Calculated properties

MgPb4S2Se3 [Cm, No. 8], antimony-for-lead substitution (SbPb) (site 4 of 4), 1 of 12 replaced by PET-OMAD-S (machine-learned potential) => substitution energy E_sub 0.94 eV
Y2PtIn [P4/mmm, No. 123], (110) surface, 10.0 Å thick layer by r2SCAN+SOC => near-Fermi-level density of states (DOS, window half-width ≈ 0.2 eV) 0.569 states/eV per atom
RbNbAsO5Cl [P4/nmm, No. 129], (100) surface, 13.4 Å thick layer by r2SCAN+D3(BJ)-ATM => ionization potential 7.77 eV
Ba3Fe3Si2TaO14 [P321], neutral Ta-on-Fe antisite, 46-atom cell by r²SCAN (remark: not the ground state) => mean outward relaxation of the nearest neighbours around the defect -0.006 Å, maximum atomic displacement in the host lattice 0.720 Å
Sr6ZrO8 [Fm-3m, No. 225] by B3PW91 => V/N 17.5 Å^3/atom
Co3PtPd [R3m], (11-20) surface, 6.6 Å film by LDA => E_vac − E_F 4.76 eV
La2Pt4ZnGa3 [P-4m2, No. 115], neutral missing gallium atom (VGa) (5-fold site), 30 atoms per supercell, pure elements as reference by PET-OMat-S (machine-learned potential) => ΔE_f 1.87 eV
Ga2STe2 [Cm, No. 8] by r²SCAN => V/N 29.2 Å^3/atom
ilmenite-type nickel(II) titanate, gallium-for-titanium substitution (GaTi), 1 of 8 replaced by r²SCAN (remark: not the ground state) => net μ_spin per cell 15 μ_B, largest atomic spin magnetic moment 1.638 μ_B
BaLaSb [I4/mmm, No. 139], bismuth-for-antimony substitution (BiSb), 1 of 10 replaced by r²SCAN => near-Fermi-level density of states (DOS, window half-width ≈ 0.4 eV) 1.056 states/eV per atom
Rb2PtTe2 [C2/m, No. 12], iron-for-platinum substitution (FePt), 1 of 7 replaced by optB88-vdW (remark: doubtful: it includes the strain energy of another functional's geometry) => substitution energy E_sub 1.36 eV
Pd5Sn [C2/m, No. 12], (110) surface, 10.8 Å thick layer by HSE06 => near-Fermi-level density of states (DOS, window half-width ≈ 0.2 eV) 0.347 states/eV per atom
Nb4Mn3Fe [Pmmm, No. 47], neutral niobium-on-manganese antisite defect (NbMn) (site 2 of 2), 32-atom simulation cell by PBEsol => mean outward relaxation of the nearest neighbours around the defect 0.043 Å, maximum atomic displacement in the host lattice 0.047 Å
InAu2Sb [Pmmn, No. 59] by MACE-MPA-0 (machine-learned potential) => lowest Γ-point phonon frequency excluding acoustic modes (imaginary reported as negative) 26.96 1/cm
HgZn5S6 [P3m1, No. 156], chlorine-for-sulfur substitution (ClS) (site 5 of 6), 1 of 24 replaced by r²SCAN => substitution energy E_sub 1.23 eV
In6AsSb5 [C2], neutral Sb vacancy (site 5 of 5), 36-atom cell by PBEsol => theoretical HOMO-LUMO gap 0.000 eV